crystal, symmetry, case, functional, remark, maximum local spin moment [μ_B], lab value
AsCdHK2, P21/m, "neutral vacancy on the hydrogen sublattice (V_H), 30-atom cell", r2SCAN meta-GGA, doubtful: the result may have an error that comes from the set-up or the analysis, 0.087, -
Ba3VO5, I4/mcm, -, optPBE-vdW, -, 0.834, -
Ga2Al2P3As, P3m1, "neutral Al vacancy (next to 4 P), 32-atom cell", PBEsol+D3, -, 0.195, -
CrF6Hg, R-3, -, r2SCAN+rVV10, -, 1.718, -
ordered Mg0.25Zn0.75S, I-42m, "gold-for-magnesium substitution (Au_Mg), 1 in 4", mBJ, -, 0.289, -
MnFe2F8, I-42m, "(101) surface, 8.7 Å film", LDA+U, not the ground state, 4.580, -
Ta2O5, Cmmm, "Re substituting for Ta, 1 in 8", r2SCAN+D3(BJ), "doubtful: differences from other cells or methods may come from unequal k-meshes, smearings or other settings", 0.962, -
Ba2MgAs2, Ibam, "C substituting for As, 1 in 12", r2SCAN+D3(BJ), "doubtful: differences from other cells or methods may come from unequal k-meshes, smearings or other settings", 0.566, -
cubic perovskite FeO3Sr, Pm-3m, -, r2SCAN meta-GGA, -, 3.274, "ordered moment 2.7 μB (cubic perovskite, for Fe, 77 K, stoichiometric, helical order)"
KFeCl4, P21/c, "(001) surface, 9.7 Å film", HSEsol, -, 4.013, -
Mn3O4, I41/a, -, r2SCAN meta-GGA, -, 4.373, "Mn3O4 (hausmannite, I41/amd): ordered moment 3.17 μB (for Mn, 29 K, octahedral B' site)"
Cd2CuMgO4, Cmmm, -, TPSS, -, 0.571, -
CuO6RuSr2, I4/m, "(100) surface plane, 7.9 Å film", HSE06 hybrid DFT, -, 0.729, -
F6MnNaRb2, I4/mmm, "(100) surface plane, 11.7 Å film", r2SCAN meta-GGA, -, 3.432, -
Br6GeRbSb, P312, "neutral native rubidium interstitial (Rb_i), 27-atom cell", r2SCAN meta-GGA, doubtful: the cell's symmetry or starting geometry may have kept it from a lower structure, 0.454, -
AsCrTe, Pca21, "(100) surface plane, 6.3 Å film", HSE06 hybrid DFT, -, 3.375, -